{"formula": "bare ruthenium(0001)", "case": "reaction Ti(NMe2)4 → C8H23N4Ti* + H* (by C-H scission; Ti(NMe2)4 = tetrakis(dimethylamido)titanium) at a full inhibitor layer of bis(dimethylamino)dimethylsilane (bound by SiMe2(NMe2)2 → SiC6H17N2* + ½ H2; 1.9 per nm²), less one molecule per cell,, surface cell area 1.57 nm²", "xc": "rev-vdW-DF2//r2SCAN+rVV10", "remark": "not checked against measurements", "ETS − E(separated reactants) [eV]": -0.39, "barrier height measured from the adsorbed state [eV]": 0.61, "change in transition-state energy due to the inhibitor (inhibited − uninhibited, most favorable site on each) [eV]": 2.25, "reaction energy with the products still adsorbed, referenced to the separated reactants [eV]": -1.24}
{"formula": "bare cobalt(0001)", "case": "reaction Ru(tmm)(CO)3 → C7H5O3Ru* + H* (by C-H scission; Ru(tmm)(CO)3 = tricarbonyl(trimethylenemethane)ruthenium) at a full inhibitor layer of ethanol (bound by EtOH → C2H5O* + ½ H2; 5.4 per nm²), less one molecule per cell,, surface cell area 1.47 nm²", "xc": "rev-vdW-DF2//r2SCAN+rVV10", "remark": "not checked against measurements; the inhibitors move aside, over an unknown barrier; the reference layer relaxed to a lower form; the top may be a constrained point on the way into the layer", "ETS − E(separated reactants) [eV]": 0.64, "change in transition-state energy due to the inhibitor (inhibited − uninhibited, most favorable site on each) [eV]": 2.83}